{"formula": "chromium gallium niobium oxide (CrGaNb2O8)", "sg": "C2/m", "xc": "DFT-HSE06", "calculated E_gap [eV]": 4.54}
{"formula": "LaTi2Ga4", "sg": "I4/mmm", "xc": "DFT (LDA)", "volume per atom [Å³ per atom]": 17.5}
{"formula": "BiSb3Si2O10", "sg": "P1", "xc": "DFT-PBEsol", "crystallographic density D_x [g/cm3]": 6.040, "avg. NN distance r_NN [Å]": 1.846, "unit-cell edge length a [Å]": 5.336, "length of lattice vector b [Å]": 5.343, "cell parameter along the c axis [Å]": 8.070, "average bond length from Bi to its 6 closest atoms [Å]": 2.366}
{"formula": "intermetallic MgTlBi", "sg": "F-43m", "xc": "TM", "calculated smallest direct gap [eV]": 0.449}
{"formula": "intermetallic Sc4CuAgGa6", "sg": "Fmm2", "xc": "DFT-HSE06", "calculated E_gap [eV]": 0.00}
{"formula": "SrAg2Te2", "sg": "Fmmm", "xc": "r2SCAN0", "calculated E_gap [eV]": 2.19}
{"formula": "magnesium yttrium scandium nitride (MgY2ScN)", "sg": "P4/mmm", "xc": "DFT (LDA)", "remark": "without LO-TO splitting", "highest Γ-point phonon frequency [cm⁻¹]": 447}
{"formula": "intermetallic TiAgAl2", "sg": "P4mm", "xc": "DFT-PBEsol", "formation enthalpy [eV atom⁻¹]": -0.13}
{"formula": "intermetallic YAu2Sn", "sg": "I4/mmm", "xc": "vdW-DF2", "mean density of states in a window of roughly ±0.2 eV centred on E_F [states/eV per atom]": 0.397, "average band velocity magnitude at E_F [10⁵ m/s]": 8.893}
{"formula": "intermetallic TiIrZnAl", "sg": "F-43m", "case": "uniaxial [111] strain of -3%", "xc": "PET-OMat-S (machine-learned potential)", "strain energy [meV atom⁻¹]": 12.00, "applied uniaxial stress (σ > 0 for tension) [GPa]": -9.137}
{"formula": "intermetallic AuInPd", "sg": "F-43m", "xc": "RPA@r2SCAN", "remark": "doubtful: the cell and its end members may not have kept one structure", "mixing energy relative to AuIn2 and AuPd2 in the Fm-3m structure [meV atom⁻¹]": -242.7}
{"formula": "zinc cobalt boride (ZnCoB)", "sg": "P4/nmm", "xc": "PET-OMat-S (machine-learned potential)", "remark": "without LO-TO splitting", "highest Γ-point phonon frequency [cm⁻¹]": 544}
{"formula": "Ca6SeTe2S3", "sg": "C2", "xc": "DFT-PBEsol", "orientationally averaged electronic relative permittivity ε_r,∞": 5.956, "orientationally averaged refractive index in the long-wavelength limit": 2.441}
{"formula": "In3AlAs3P", "sg": "R3m", "xc": "DFT-PBEsol", "remark": "without LO-TO splitting", "highest Γ-point phonon frequency [cm⁻¹]": 416}
{"formula": "MgB2S4", "sg": "I4/m", "xc": "DFT-PBEsol", "bulk elastic modulus [GPa]": 40}
{"formula": "Sb3Ga2PAs4", "sg": "Imm2", "xc": "r2SCAN+SOC", "volume per atom [Å³ per atom]": 27.3}
{"formula": "tantalum niobium nitride (TaNb2N5)", "sg": "Cmc2_1", "xc": "DFT-r2SCAN", "volume per atom [Å³ per atom]": 12.8}
{"formula": "copper nickel indium antimonide (CuNi2InSb)", "sg": "P3m1", "xc": "DFT (LDA)", "formation enthalpy [eV atom⁻¹]": -0.16}
{"formula": "Zr2NbC2N", "sg": "P-3m1", "xc": "DFT-PBEsol", "formation enthalpy [eV atom⁻¹]": -1.21}
{"formula": "TiNbMo4", "sg": "F-43m", "xc": "SevenNet-0 (machine-learned potential)", "formation enthalpy [eV atom⁻¹]": -0.10}
{"formula": "NbMn4Cd", "sg": "F-43m", "case": "on the lattice of NbMn4In", "xc": "WC", "magnetic moment per atom [μB/atom]": 1.36}
{"formula": "ordered CdS0.6Te0.4", "sg": "C2", "xc": "DFT-r2SCAN", "crystallographic density D_x [g/cm3]": 5.241, "avg. NN distance r_NN [Å]": 2.608, "unit-cell edge length a [Å]": 13.71, "length of lattice vector b [Å]": 6.146, "cell parameter along the c axis [Å]": 9.702, "cell angle beta (conventional cell) [deg]": 134.9}
{"formula": "ordered ScAgAl0.25Ga0.75", "sg": "Imm2", "xc": "r2SCAN+rVV10", "remark": "doubtful: the cell and its end members may not have kept one structure", "mixing energy relative to ScAgGa and ScAgAl in the P-6m2 structure [meV atom⁻¹]": -1.444}
{"formula": "B19 VPt", "case": "uniaxial [001] strain of +1.5%", "xc": "MEAM (force field)", "strain energy [meV atom⁻¹]": 3.272, "applied uniaxial stress (σ > 0 for tension) [GPa]": 4.685}